According to rev-vdW-DF2, ZrSeS (space group R3̄m) (2/2 SL) has a volume per atom of 24 Å³ per atom.